Calculated properties

PdNbTiHf in P4mm, tetragonal; DFT-PBEsol; elastic Debye temperature: 292.4 K